cubic Co3Mn (space group Pm-3m) by PBE (remark: doubtful) → spin polarisation of the electronic states near the Fermi level 39.76 %
trigonal Ga3P2As(11-20) surface (space group P3m1), 7.8 Å thick film by r2SCAN (remark: doubtful: it includes the strain energy of another functional's geometry) → γ_surf 0.82 J m⁻²